Calculations on the wolframite NiWO4 (110) surface (thickness t = 7.1 Å) with DFT (PBEsol) (remark: not the ground state) yield a largest spin moment on one atom of 1.520 μB.